Q: What does HSE06 give for interstitial oxygen near the 4H-SiC(11-20)/SiO2 interface (1.4 Å into the 4H-SiC from interface 1, bonded to 2 Si at charge +2, bonded to 3 Si at charge -2) (remark: one site in one model; its rebonding leaves an atom further out short of a bond; the defect moves or rebonds away from this site)?
A: The net spin moment (charge state +1) is 1 μB, the length of the O atom's shortest bond, to Si (charge state +1) is 1.603 Å, the intrinsic atomic orbital (IAO) charge of the O atom (charge state +1) is -0.92 e and the largest Hirshfeld spin of one atom, on C (charge state +1) is 0.54 μB.